Relaxed structures from a DFT study of these cases:
- a 2-atom Mg cluster on Si(111), with one CH3 on each top Si atom
- a single Mg adatom on Si(111), with one CH3 on each top Si atom
- a 3-atom Mg cluster on Si(111), with one CH3 on each top Si atom
- a 4-atom Mg cluster on Si(111), with one CH3 on each top Si atom
- a 5-atom Mg cluster on Si(111), with one CH3 on each top Si atom
- a 6-atom Mg cluster on Si(111), with one CH3 on each top Si atom

They can include metastable forms and reference structures, such as a clean host or a free molecule. Learned potentials proposed many of the starting structures, and made any amorphous part.

A slab (C9H36Mg2Si54), relaxed in PBEsol with the first 27 atoms held:
101
Lattice="11.531 0 0 -5.7655 9.9861 0 0 0 29.4" pbc="T T F"
H 1.919 1.111 2
H 5.762 1.111 2
H 9.606 1.111 2
H -0.003 4.44 2
H 3.841 4.44 2
H 7.684 4.44 2
H -1.925 7.769 2
H 1.919 7.769 2
H 5.762 7.769 2
Si 1.919 1.111 3.496
Si 5.762 1.111 3.496
Si 9.606 1.111 3.496
Si -0.003 4.44 3.496
Si 3.841 4.44 3.496
Si 7.684 4.44 3.496
Si -1.925 7.769 3.496
Si 1.919 7.769 3.496
Si 5.762 7.769 3.496
Si 3.841 0.002 4.28
Si 7.684 0.002 4.28
Si 11.528 0.002 4.28
Si 1.919 3.33 4.28
Si 5.762 3.33 4.28
Si 9.606 3.33 4.28
Si -0.003 6.659 4.28
Si 3.841 6.659 4.28
Si 7.684 6.659 4.28
Si 3.841 0.002 6.625
Si 7.684 0.002 6.625
Si 11.528 0.002 6.625
Si 1.919 3.33 6.625
Si 5.762 3.331 6.625
Si 9.606 3.33 6.625
Si -0.003 6.659 6.625
Si 3.841 6.659 6.625
Si 7.684 6.659 6.625
Si -0.003 2.221 7.406
Si 3.841 2.221 7.405
Si 7.684 2.221 7.405
Si -1.925 5.55 7.405
Si 1.919 5.55 7.405
Si 5.762 5.55 7.406
Si -3.846 8.879 7.405
Si -0.003 8.878 7.406
Si 3.84 8.879 7.405
Si -0.003 2.221 9.753
Si 3.841 2.22 9.752
Si 7.684 2.221 9.752
Si 5.763 5.55 9.754
Si -1.924 5.55 9.752
Si 1.919 5.55 9.752
Si -3.846 8.879 9.752
Si -0.003 8.879 9.754
Si 3.84 8.879 9.752
Si 1.919 1.111 10.54
Si 5.762 1.112 10.541
Si 9.606 1.112 10.54
Si -0.003 4.44 10.54
Si 3.84 4.439 10.538
Si 7.685 4.44 10.539
Si -1.925 7.769 10.541
Si 1.919 7.769 10.541
Si 5.762 7.77 10.537
C 1.919 1.111 12.446
C 5.762 1.113 12.447
C 9.605 1.111 12.446
C -0.003 4.441 12.446
C 3.834 4.44 12.444
C 7.685 4.435 12.444
C -1.926 7.768 12.447
C 1.921 7.768 12.447
C 5.765 7.774 12.443
H 2.562 0.306 12.838
H 6.404 0.309 12.839
H 10.248 0.308 12.839
H 0.902 0.956 12.838
H 4.744 0.958 12.838
H 8.588 0.955 12.838
H 2.294 2.069 12.838
H 6.136 2.071 12.839
H 9.978 2.07 12.838
H 0.64 3.637 12.838
H 4.481 3.641 12.841
H 8.329 3.632 12.835
H -1.021 4.286 12.838
H 2.816 4.281 12.834
H 6.667 4.276 12.835
H 0.371 5.399 12.838
H 4.203 5.401 12.836
H 8.054 5.394 12.842
H -1.284 6.963 12.839
H 2.563 6.964 12.839
H 6.414 6.975 12.836
H -2.943 7.613 12.839
H 0.904 7.614 12.84
H 4.75 7.612 12.84
H -1.551 8.725 12.841
H 2.297 8.726 12.839
H 6.136 8.736 12.833
Mg 5.733 5.565 16.095
Mg 5.613 5.262 19.614

A slab (C9H36Mg2Si54), relaxed in rev-vdW-DF2 with the first 27 atoms held:
101
Lattice="11.531 0 0 -5.7655 9.9861 0 0 0 29.4" pbc="T T F"
H 1.919 1.111 2
H 5.762 1.111 2
H 9.606 1.111 2
H -0.003 4.44 2
H 3.841 4.44 2
H 7.684 4.44 2
H -1.925 7.769 2
H 1.919 7.769 2
H 5.762 7.769 2
Si 1.919 1.111 3.496
Si 5.762 1.111 3.496
Si 9.606 1.111 3.496
Si -0.003 4.44 3.496
Si 3.841 4.44 3.496
Si 7.684 4.44 3.496
Si -1.925 7.769 3.496
Si 1.919 7.769 3.496
Si 5.762 7.769 3.496
Si 3.841 0.002 4.28
Si 7.684 0.002 4.28
Si 11.528 0.002 4.28
Si 1.919 3.33 4.28
Si 5.762 3.33 4.28
Si 9.606 3.33 4.28
Si -0.003 6.659 4.28
Si 3.841 6.659 4.28
Si 7.684 6.659 4.28
Si 3.841 0.002 6.636
Si 7.684 0.002 6.636
Si 11.528 0.002 6.636
Si 1.919 3.33 6.636
Si 5.762 3.331 6.636
Si 9.606 3.33 6.636
Si -0.003 6.659 6.636
Si 3.841 6.659 6.636
Si 7.684 6.659 6.636
Si -0.003 2.221 7.428
Si 3.841 2.221 7.428
Si 7.684 2.221 7.428
Si -1.925 5.55 7.428
Si 1.919 5.55 7.428
Si 5.762 5.55 7.428
Si -3.846 8.879 7.428
Si -0.003 8.878 7.429
Si 3.84 8.879 7.428
Si -0.003 2.221 9.786
Si 3.841 2.22 9.785
Si 7.684 2.221 9.785
Si 5.763 5.55 9.786
Si -1.924 5.55 9.785
Si 1.919 5.55 9.784
Si -3.846 8.879 9.784
Si -0.003 8.879 9.786
Si 3.84 8.879 9.784
Si 1.919 1.111 10.58
Si 5.762 1.112 10.58
Si 9.606 1.112 10.58
Si -0.003 4.44 10.58
Si 3.84 4.439 10.577
Si 7.685 4.44 10.578
Si -1.925 7.769 10.581
Si 1.919 7.769 10.581
Si 5.762 7.77 10.577
C 1.919 1.111 12.496
C 5.762 1.113 12.496
C 9.605 1.111 12.496
C -0.003 4.441 12.496
C 3.834 4.44 12.493
C 7.685 4.435 12.494
C -1.926 7.768 12.497
C 1.921 7.768 12.497
C 5.765 7.774 12.493
H 2.55 0.301 12.889
H 6.392 0.303 12.891
H 10.236 0.302 12.89
H 0.903 0.97 12.889
H 4.745 0.971 12.89
H 8.588 0.969 12.889
H 2.305 2.061 12.889
H 6.147 2.064 12.89
H 9.989 2.063 12.89
H 0.627 3.631 12.89
H 4.469 3.635 12.892
H 8.317 3.626 12.886
H -1.02 4.299 12.889
H 2.817 4.294 12.885
H 6.668 4.289 12.886
H 0.382 5.392 12.889
H 4.215 5.394 12.887
H 8.065 5.387 12.893
H -1.296 6.957 12.89
H 2.551 6.958 12.891
H 6.402 6.969 12.887
H -2.942 7.627 12.89
H 0.904 7.628 12.891
H 4.751 7.626 12.891
H -1.54 8.718 12.892
H 2.308 8.719 12.891
H 6.147 8.728 12.884
Mg 5.733 5.565 16.146
Mg 5.613 5.262 19.664

A slab (C9H36Mg3Si54), relaxed in r2SCAN+rVV10 with the first 27 atoms held:
102
Lattice="11.531 0 0 -5.7655 9.9861 0 0 0 29.4" pbc="T T F"
H 1.919 1.111 2
H 5.762 1.111 2
H 9.606 1.111 2
H -0.003 4.44 2
H 3.841 4.44 2
H 7.684 4.44 2
H -1.925 7.769 2
H 1.919 7.769 2
H 5.762 7.769 2
Si 1.919 1.111 3.496
Si 5.762 1.111 3.496
Si 9.606 1.111 3.496
Si -0.003 4.44 3.496
Si 3.841 4.44 3.496
Si 7.684 4.44 3.496
Si -1.925 7.769 3.496
Si 1.919 7.769 3.496
Si 5.762 7.769 3.496
Si 3.841 0.002 4.28
Si 7.684 0.002 4.28
Si 11.528 0.002 4.28
Si 1.919 3.33 4.28
Si 5.762 3.33 4.28
Si 9.606 3.33 4.28
Si -0.003 6.659 4.28
Si 3.841 6.659 4.28
Si 7.684 6.659 4.28
Si 3.841 0.002 6.628
Si 7.683 0.003 6.628
Si 11.527 0.003 6.628
Si 1.918 3.33 6.629
Si 5.761 3.329 6.628
Si 9.605 3.33 6.629
Si -0.004 6.66 6.629
Si 3.839 6.659 6.628
Si 7.684 6.659 6.628
Si -0.004 2.222 7.412
Si 3.84 2.221 7.413
Si 7.683 2.221 7.413
Si -1.926 5.55 7.412
Si 1.917 5.55 7.412
Si 5.761 5.549 7.409
Si -3.847 8.879 7.409
Si -0.004 8.879 7.413
Si 3.839 8.879 7.409
Si -0.004 2.223 9.762
Si 3.84 2.22 9.763
Si 7.682 2.222 9.763
Si -1.925 5.55 9.762
Si 1.916 5.55 9.762
Si 5.761 5.546 9.758
Si -3.845 8.881 9.758
Si -0.004 8.88 9.763
Si 3.836 8.881 9.758
Si 9.605 1.113 10.549
Si 3.838 4.44 10.549
Si -1.925 7.769 10.549
Si 5.761 7.769 10.532
Si 1.916 1.112 10.55
Si 5.761 1.112 10.555
Si -0.005 4.441 10.554
Si 7.683 4.441 10.55
Si 1.917 7.768 10.55
C 5.76 7.77 12.438
C 1.915 1.106 12.457
C 5.76 1.112 12.461
C 9.604 1.113 12.455
C -0.006 4.441 12.46
C 3.837 4.441 12.455
C 7.675 4.445 12.457
C -1.928 7.768 12.455
C 1.921 7.772 12.456
H 2.525 0.287 12.843
H 10.229 0.307 12.846
H 0.903 0.983 12.848
H 8.595 0.974 12.847
H 4.458 3.635 12.849
H -1.019 4.33 12.85
H 2.827 4.31 12.849
H 6.66 4.324 12.84
H 4.226 5.384 12.845
H 6.4 6.975 12.828
H -2.94 7.635 12.844
H 4.75 7.613 12.826
H -1.541 8.71 12.849
H 2.324 8.71 12.843
H 6.127 8.722 12.827
H 6.386 0.309 12.853
H 4.751 0.972 12.851
H 2.316 2.038 12.856
H 6.143 2.056 12.852
H 9.991 2.054 12.85
H 0.596 3.619 12.851
H 8.282 3.632 12.857
H 0.405 5.373 12.851
H 8.071 5.383 12.85
H -1.311 6.96 12.851
H 2.532 6.958 12.852
H 0.911 7.654 12.853
Mg 5.746 5.907 15.943
Mg -4.156 8.693 15.943
Mg 4.146 8.712 15.943

A slab (C9H36Mg3Si54), relaxed in r2SCAN+rVV10 with the first 27 atoms held:
102
Lattice="11.531 0 0 -5.7655 9.9861 0 0 0 29.4" pbc="T T F"
H 1.919 1.111 2
H 5.762 1.111 2
H 9.606 1.111 2
H -0.003 4.44 2
H 3.841 4.44 2
H 7.684 4.44 2
H -1.925 7.769 2
H 1.919 7.769 2
H 5.762 7.769 2
Si 1.919 1.111 3.496
Si 5.762 1.111 3.496
Si 9.606 1.111 3.496
Si -0.003 4.44 3.496
Si 3.841 4.44 3.496
Si 7.684 4.44 3.496
Si -1.925 7.769 3.496
Si 1.919 7.769 3.496
Si 5.762 7.769 3.496
Si 3.841 0.002 4.28
Si 7.684 0.002 4.28
Si 11.528 0.002 4.28
Si 1.919 3.33 4.28
Si 5.762 3.33 4.28
Si 9.606 3.33 4.28
Si -0.003 6.659 4.28
Si 3.841 6.659 4.28
Si 7.684 6.659 4.28
Si 3.842 0 6.627
Si 7.685 0.001 6.627
Si 11.529 0.002 6.628
Si -1.924 3.33 6.627
Si 1.919 3.33 6.627
Si 5.763 3.33 6.627
Si -3.844 6.659 6.627
Si -0.002 6.659 6.627
Si 3.841 6.66 6.627
Si -0.003 2.221 7.414
Si 3.841 2.22 7.409
Si 7.685 2.22 7.412
Si -1.923 5.549 7.413
Si 1.919 5.55 7.412
Si 5.764 5.55 7.408
Si -3.846 8.878 7.412
Si -0.002 8.877 7.414
Si 3.841 8.879 7.413
Si -0.002 2.221 9.763
Si 3.842 2.217 9.757
Si 7.686 2.22 9.76
Si -1.919 5.55 9.762
Si 1.919 5.55 9.761
Si 5.767 5.552 9.755
Si -3.843 8.877 9.76
Si 0 8.876 9.763
Si 3.841 8.879 9.762
Si 5.764 1.11 10.549
Si 3.845 4.439 10.537
Si 7.688 4.441 10.544
Si 5.765 7.77 10.548
Si 1.92 1.11 10.55
Si 9.607 1.112 10.555
Si 0.001 4.439 10.556
Si -1.923 7.768 10.556
Si 1.922 7.768 10.556
C 3.845 4.438 12.445
C 1.921 1.111 12.456
C 5.761 1.117 12.455
C 9.604 1.114 12.462
C 0.002 4.439 12.463
C 7.678 4.441 12.451
C -1.925 7.768 12.462
C 1.922 7.768 12.462
C 5.761 7.764 12.454
H 2.325 2.049 12.844
H 6.173 2.052 12.839
H 4.446 3.613 12.835
H 8.278 3.618 12.846
H 2.831 4.333 12.834
H 6.66 4.327 12.831
H 4.258 5.372 12.833
H 6.365 6.942 12.845
H 4.746 7.647 12.84
H 2.53 0.296 12.851
H 6.362 0.298 12.855
H 10.205 0.293 12.857
H 0.91 0.997 12.851
H 4.748 1.012 12.851
H 8.59 1.005 12.852
H 10.014 2.048 12.851
H 0.605 3.616 12.854
H -1.01 4.328 12.856
H 0.415 5.37 12.855
H 8.081 5.372 12.852
H -1.321 6.948 12.853
H 2.527 6.95 12.857
H -2.938 7.654 12.852
H 0.91 7.654 12.855
H -1.518 8.701 12.854
H 2.328 8.703 12.853
H 6.166 8.695 12.854
Mg 3.159 3.151 15.997
Mg 6.385 3.174 15.974
Mg 4.751 5.954 16.024

A slab (C9H36Mg3Si54), relaxed in r2SCAN+rVV10 with the first 27 atoms held:
102
Lattice="11.531 0 0 -5.7655 9.9861 0 0 0 29.4" pbc="T T F"
H 1.919 1.111 2
H 5.762 1.111 2
H 9.606 1.111 2
H -0.003 4.44 2
H 3.841 4.44 2
H 7.684 4.44 2
H -1.925 7.769 2
H 1.919 7.769 2
H 5.762 7.769 2
Si 1.919 1.111 3.496
Si 5.762 1.111 3.496
Si 9.606 1.111 3.496
Si -0.003 4.44 3.496
Si 3.841 4.44 3.496
Si 7.684 4.44 3.496
Si -1.925 7.769 3.496
Si 1.919 7.769 3.496
Si 5.762 7.769 3.496
Si 3.841 0.002 4.28
Si 7.684 0.002 4.28
Si 11.528 0.002 4.28
Si 1.919 3.33 4.28
Si 5.762 3.33 4.28
Si 9.606 3.33 4.28
Si -0.003 6.659 4.28
Si 3.841 6.659 4.28
Si 7.684 6.659 4.28
Si 3.84 0.002 6.628
Si 7.683 0.002 6.628
Si 11.528 0.002 6.628
Si 1.919 3.33 6.628
Si 5.761 3.33 6.628
Si 9.605 3.331 6.629
Si -0.004 6.659 6.629
Si 3.84 6.659 6.628
Si 7.683 6.659 6.629
Si -0.003 2.222 7.411
Si 3.84 2.221 7.413
Si 7.683 2.222 7.411
Si 1.918 5.549 7.411
Si 5.761 5.549 7.412
Si -1.926 5.55 7.413
Si -3.847 8.878 7.412
Si -0.004 8.879 7.412
Si 3.84 8.879 7.41
Si -0.004 2.223 9.76
Si 3.84 2.221 9.763
Si 7.682 2.223 9.76
Si 1.917 5.549 9.761
Si 5.761 5.549 9.761
Si -1.926 5.551 9.763
Si -3.848 8.879 9.761
Si -0.005 8.879 9.761
Si 3.839 8.879 9.759
Si 1.917 1.112 10.549
Si 9.604 1.113 10.544
Si 1.917 7.768 10.545
Si 5.76 7.769 10.547
Si 5.762 1.112 10.552
Si -0.005 4.441 10.551
Si 3.839 4.441 10.551
Si 7.683 4.441 10.551
Si -1.927 7.77 10.553
C 9.604 1.115 12.449
C 1.914 1.109 12.456
C 5.765 1.111 12.458
C -0.007 4.44 12.457
C 3.836 4.441 12.457
C 7.681 4.441 12.457
C -1.928 7.771 12.46
C 1.918 7.771 12.451
C 5.758 7.771 12.453
H 2.532 0.299 12.847
H 6.388 0.303 12.848
H 10.212 0.298 12.843
H 0.902 0.975 12.843
H 8.592 0.992 12.841
H 10.005 2.05 12.844
H 6.155 2.052 12.849
H 0.61 3.629 12.849
H 4.447 3.626 12.85
H 8.295 3.629 12.849
H -1.018 4.311 12.846
H 2.823 4.318 12.845
H 6.669 4.315 12.846
H 0.386 5.38 12.849
H 4.234 5.378 12.85
H 8.076 5.38 12.848
H 2.525 6.955 12.847
H 6.378 6.965 12.848
H 4.748 7.644 12.847
H -2.941 7.664 12.85
H 0.906 7.661 12.846
H 2.327 8.708 12.837
H 6.149 8.714 12.84
H 4.756 0.977 12.852
H 2.303 2.049 12.851
H -1.328 6.947 12.851
H -1.514 8.702 12.851
Mg 2.531 9.445 16.141
Mg 5.763 9.745 16.137
Mg 4.121 9.921 18.947

A slab (C9H36Mg3Si54), relaxed in r2SCAN+rVV10 with the first 27 atoms held:
102
Lattice="11.531 0 0 -5.7655 9.9861 0 0 0 29.4" pbc="T T F"
H 1.919 1.111 2
H 5.762 1.111 2
H 9.606 1.111 2
H -0.003 4.44 2
H 3.841 4.44 2
H 7.684 4.44 2
H -1.925 7.769 2
H 1.919 7.769 2
H 5.762 7.769 2
Si 1.919 1.111 3.496
Si 5.762 1.111 3.496
Si 9.606 1.111 3.496
Si -0.003 4.44 3.496
Si 3.841 4.44 3.496
Si 7.684 4.44 3.496
Si -1.925 7.769 3.496
Si 1.919 7.769 3.496
Si 5.762 7.769 3.496
Si 3.841 0.002 4.28
Si 7.684 0.002 4.28
Si 11.528 0.002 4.28
Si 1.919 3.33 4.28
Si 5.762 3.33 4.28
Si 9.606 3.33 4.28
Si -0.003 6.659 4.28
Si 3.841 6.659 4.28
Si 7.684 6.659 4.28
Si 3.84 0.002 6.629
Si 7.684 0.001 6.629
Si 11.527 0.002 6.629
Si 1.918 3.331 6.629
Si 5.762 3.33 6.629
Si 9.606 3.331 6.629
Si -0.004 6.66 6.628
Si 3.84 6.66 6.628
Si 7.684 6.66 6.628
Si -0.004 2.221 7.413
Si 3.839 2.221 7.411
Si 7.684 2.221 7.411
Si -1.925 5.55 7.411
Si 1.917 5.55 7.411
Si 5.762 5.55 7.41
Si -3.848 8.879 7.413
Si -0.004 8.879 7.412
Si 3.84 8.879 7.413
Si -0.004 2.222 9.763
Si 3.838 2.221 9.761
Si 7.684 2.221 9.76
Si -1.924 5.552 9.76
Si 1.916 5.552 9.76
Si 5.762 5.551 9.759
Si -3.848 8.879 9.763
Si -0.005 8.88 9.763
Si 3.84 8.879 9.763
Si 5.761 1.113 10.55
Si 3.838 4.442 10.543
Si 7.685 4.441 10.543
Si 1.917 1.112 10.552
Si 9.605 1.112 10.552
Si -0.004 4.441 10.551
Si -1.926 7.77 10.551
Si 1.917 7.77 10.551
Si 5.761 7.769 10.552
C 3.838 4.44 12.449
C 7.683 4.439 12.449
C 1.916 1.113 12.458
C 5.759 1.115 12.457
C 9.601 1.111 12.458
C -0.006 4.441 12.457
C -1.929 7.769 12.457
C 1.915 7.77 12.457
C 5.76 7.764 12.458
H 10.204 0.29 12.849
H 0.903 0.99 12.847
H 4.747 0.998 12.848
H 8.588 0.997 12.846
H 6.161 2.053 12.845
H 0.611 3.63 12.848
H 4.455 3.626 12.835
H 8.29 3.621 12.843
H -1.017 4.312 12.847
H 2.83 4.312 12.845
H 6.668 4.316 12.833
H 0.387 5.381 12.848
H 4.237 5.377 12.841
H 8.079 5.374 12.848
H -1.311 6.959 12.849
H 2.525 6.954 12.85
H 6.374 6.951 12.848
H -2.94 7.638 12.846
H 0.902 7.648 12.845
H 4.749 7.637 12.848
H -1.537 8.709 12.849
H 2.314 8.707 12.849
H 2.527 0.298 12.851
H 6.369 0.3 12.851
H 2.314 2.05 12.851
H 10.009 2.044 12.852
H 6.156 8.702 12.852
Mg 5.741 3.843 15.955
Mg 7.513 4.068 18.648
Mg 4.556 2.747 18.754

A slab (C9H36Mg3Si54), relaxed in PBEsol with the first 27 atoms held:
102
Lattice="11.531 0 0 -5.7655 9.9861 0 0 0 29.4" pbc="T T F"
H 1.919 1.111 2
H 5.762 1.111 2
H 9.606 1.111 2
H -0.003 4.44 2
H 3.841 4.44 2
H 7.684 4.44 2
H -1.925 7.769 2
H 1.919 7.769 2
H 5.762 7.769 2
Si 1.919 1.111 3.496
Si 5.762 1.111 3.496
Si 9.606 1.111 3.496
Si -0.003 4.44 3.496
Si 3.841 4.44 3.496
Si 7.684 4.44 3.496
Si -1.925 7.769 3.496
Si 1.919 7.769 3.496
Si 5.762 7.769 3.496
Si 3.841 0.002 4.28
Si 7.684 0.002 4.28
Si 11.528 0.002 4.28
Si 1.919 3.33 4.28
Si 5.762 3.33 4.28
Si 9.606 3.33 4.28
Si -0.003 6.659 4.28
Si 3.841 6.659 4.28
Si 7.684 6.659 4.28
Si 3.841 0.002 6.625
Si 7.683 0.002 6.625
Si 11.528 0.002 6.625
Si 1.919 3.33 6.625
Si 5.762 3.33 6.625
Si 9.606 3.33 6.625
Si -0.003 6.659 6.625
Si 3.84 6.659 6.625
Si 7.684 6.659 6.625
Si -0.003 2.221 7.406
Si 3.84 2.221 7.407
Si 7.684 2.221 7.407
Si -1.925 5.549 7.406
Si 1.918 5.55 7.406
Si 5.762 5.549 7.404
Si -3.846 8.879 7.404
Si -0.003 8.878 7.407
Si 3.84 8.879 7.404
Si -0.003 2.222 9.754
Si 3.84 2.22 9.755
Si 7.683 2.222 9.755
Si -1.925 5.55 9.754
Si 1.918 5.549 9.754
Si 5.762 5.546 9.751
Si -3.844 8.88 9.751
Si -0.002 8.879 9.755
Si 3.838 8.88 9.751
Si 1.918 1.112 10.542
Si 5.762 1.111 10.543
Si 9.606 1.113 10.541
Si -0.003 4.44 10.543
Si 3.839 4.44 10.541
Si 7.684 4.441 10.542
Si -1.924 7.768 10.541
Si 1.919 7.768 10.542
Si 5.762 7.769 10.526
C 1.917 1.105 12.448
C 5.761 1.112 12.449
C 9.605 1.113 12.447
C -0.004 4.44 12.448
C 3.838 4.44 12.447
C 7.677 4.445 12.448
C -1.925 7.768 12.447
C 1.923 7.772 12.448
C 5.761 7.769 12.433
H 2.563 0.302 12.838
H 6.423 0.324 12.842
H 10.265 0.323 12.842
H 0.901 0.942 12.843
H 4.748 0.932 12.841
H 8.591 0.935 12.84
H 2.286 2.062 12.848
H 6.113 2.079 12.842
H 9.96 2.078 12.843
H 0.635 3.634 12.841
H 4.495 3.648 12.842
H 8.321 3.647 12.85
H -1.022 4.289 12.84
H 2.824 4.269 12.842
H 6.657 4.284 12.836
H 0.373 5.397 12.841
H 4.196 5.405 12.842
H 8.041 5.406 12.844
H -1.271 6.976 12.843
H 2.571 6.974 12.845
H 6.437 6.99 12.824
H -2.941 7.596 12.84
H 0.908 7.614 12.846
H 4.747 7.574 12.822
H -1.569 8.733 12.841
H 2.294 8.734 12.837
H 6.098 8.745 12.823
Mg 5.746 5.913 15.804
Mg -4.159 8.688 15.804
Mg 4.155 8.709 15.803

A slab (C9H36Mg3Si54), relaxed in rev-vdW-DF2 with the first 27 atoms held:
102
Lattice="11.531 0 0 -5.7655 9.9861 0 0 0 29.4" pbc="T T F"
H 1.919 1.111 2
H 5.762 1.111 2
H 9.606 1.111 2
H -0.003 4.44 2
H 3.841 4.44 2
H 7.684 4.44 2
H -1.925 7.769 2
H 1.919 7.769 2
H 5.762 7.769 2
Si 1.919 1.111 3.496
Si 5.762 1.111 3.496
Si 9.606 1.111 3.496
Si -0.003 4.44 3.496
Si 3.841 4.44 3.496
Si 7.684 4.44 3.496
Si -1.925 7.769 3.496
Si 1.919 7.769 3.496
Si 5.762 7.769 3.496
Si 3.841 0.002 4.28
Si 7.684 0.002 4.28
Si 11.528 0.002 4.28
Si 1.919 3.33 4.28
Si 5.762 3.33 4.28
Si 9.606 3.33 4.28
Si -0.003 6.659 4.28
Si 3.841 6.659 4.28
Si 7.684 6.659 4.28
Si 3.841 0.002 6.635
Si 7.683 0.002 6.635
Si 11.528 0.002 6.636
Si 1.919 3.33 6.636
Si 5.762 3.33 6.635
Si 9.606 3.33 6.636
Si -0.004 6.66 6.636
Si 3.84 6.659 6.636
Si 7.684 6.659 6.636
Si -0.003 2.221 7.428
Si 3.841 2.22 7.429
Si 7.684 2.221 7.429
Si -1.925 5.549 7.428
Si 1.918 5.55 7.428
Si 5.762 5.548 7.426
Si -3.846 8.879 7.426
Si -0.003 8.879 7.429
Si 3.84 8.879 7.426
Si -0.003 2.222 9.785
Si 3.841 2.22 9.786
Si 7.683 2.221 9.786
Si -1.925 5.549 9.785
Si 1.917 5.549 9.785
Si 5.762 5.546 9.782
Si -3.844 8.88 9.782
Si -0.003 8.879 9.786
Si 3.837 8.88 9.782
Si 1.918 1.111 10.579
Si 5.762 1.111 10.584
Si 9.606 1.112 10.578
Si -0.003 4.44 10.583
Si 3.839 4.439 10.578
Si 7.684 4.44 10.579
Si -1.924 7.768 10.578
Si 1.918 7.768 10.579
Si 5.762 7.769 10.563
C 1.916 1.107 12.495
C 5.761 1.111 12.5
C 9.605 1.114 12.494
C -0.004 4.44 12.499
C 3.837 4.44 12.494
C 7.679 4.444 12.495
C -1.925 7.767 12.494
C 1.922 7.77 12.495
C 5.761 7.769 12.478
H 2.548 0.295 12.886
H 6.404 0.311 12.895
H 10.248 0.313 12.889
H 0.9 0.963 12.89
H 4.747 0.955 12.894
H 8.592 0.957 12.889
H 2.302 2.056 12.895
H 6.133 2.068 12.895
H 9.979 2.069 12.89
H 0.621 3.626 12.894
H 4.477 3.638 12.89
H 8.309 3.636 12.896
H -1.022 4.306 12.893
H 2.822 4.289 12.89
H 6.661 4.302 12.885
H 0.388 5.388 12.894
H 4.212 5.396 12.888
H 8.062 5.397 12.889
H -1.287 6.964 12.89
H 2.555 6.961 12.889
H 6.418 6.979 12.87
H -2.94 7.615 12.888
H 0.908 7.629 12.895
H 4.748 7.595 12.869
H -1.55 8.722 12.89
H 2.309 8.722 12.886
H 6.116 8.734 12.87
Mg 5.746 5.86 16.054
Mg -4.109 8.712 16.054
Mg 4.114 8.738 16.054

A slab (C9H36Mg3Si54), relaxed in PBEsol with the first 27 atoms held:
102
Lattice="11.531 0 0 -5.7655 9.9861 0 0 0 29.4" pbc="T T F"
H 1.919 1.111 2
H 5.762 1.111 2
H 9.606 1.111 2
H -0.003 4.44 2
H 3.841 4.44 2
H 7.684 4.44 2
H -1.925 7.769 2
H 1.919 7.769 2
H 5.762 7.769 2
Si 1.919 1.111 3.496
Si 5.762 1.111 3.496
Si 9.606 1.111 3.496
Si -0.003 4.44 3.496
Si 3.841 4.44 3.496
Si 7.684 4.44 3.496
Si -1.925 7.769 3.496
Si 1.919 7.769 3.496
Si 5.762 7.769 3.496
Si 3.841 0.002 4.28
Si 7.684 0.002 4.28
Si 11.528 0.002 4.28
Si 1.919 3.33 4.28
Si 5.762 3.33 4.28
Si 9.606 3.33 4.28
Si -0.003 6.659 4.28
Si 3.841 6.659 4.28
Si 7.684 6.659 4.28
Si 3.84 0.002 6.625
Si 7.683 0.002 6.625
Si 11.528 0.002 6.625
Si 1.919 3.33 6.625
Si 5.761 3.33 6.625
Si 9.605 3.331 6.625
Si -0.004 6.659 6.626
Si 3.84 6.659 6.625
Si 7.683 6.659 6.625
Si -0.003 2.222 7.405
Si 3.84 2.221 7.407
Si 7.683 2.222 7.405
Si 1.918 5.549 7.405
Si 5.761 5.549 7.405
Si -1.926 5.55 7.406
Si -3.847 8.878 7.405
Si -0.004 8.879 7.405
Si 3.84 8.879 7.404
Si -0.004 2.223 9.752
Si 3.84 2.221 9.755
Si 7.682 2.223 9.752
Si 1.917 5.549 9.752
Si 5.761 5.549 9.753
Si -1.926 5.551 9.754
Si -3.848 8.879 9.753
Si -0.005 8.879 9.753
Si 3.839 8.879 9.75
Si 1.917 1.112 10.539
Si 5.762 1.112 10.541
Si 9.604 1.113 10.534
Si -0.005 4.441 10.541
Si 3.839 4.441 10.541
Si 7.683 4.441 10.541
Si -1.927 7.77 10.543
Si 1.917 7.768 10.535
Si 5.76 7.769 10.537
C 1.914 1.109 12.445
C 5.765 1.111 12.447
C 9.604 1.115 12.439
C -0.007 4.44 12.446
C 3.836 4.441 12.447
C 7.681 4.441 12.447
C -1.928 7.771 12.449
C 1.918 7.771 12.441
C 5.758 7.771 12.442
H 2.57 0.316 12.838
H 6.426 0.32 12.839
H 10.25 0.314 12.834
H 0.898 0.934 12.834
H 4.752 0.935 12.843
H 8.587 0.951 12.832
H 2.269 2.074 12.842
H 6.122 2.077 12.84
H 9.972 2.074 12.835
H 0.647 3.646 12.84
H 4.484 3.642 12.841
H 8.333 3.645 12.84
H -1.023 4.271 12.837
H 2.819 4.277 12.837
H 6.664 4.274 12.837
H 0.353 5.405 12.839
H 4.201 5.403 12.841
H 8.043 5.405 12.839
H -1.29 6.964 12.842
H 2.562 6.971 12.838
H 6.416 6.981 12.839
H -2.946 7.623 12.841
H 0.901 7.62 12.837
H 4.743 7.603 12.838
H -1.548 8.726 12.842
H 2.294 8.732 12.828
H 6.115 8.739 12.831
Mg 2.531 9.445 16.131
Mg 5.763 9.745 16.127
Mg 4.121 9.921 18.938
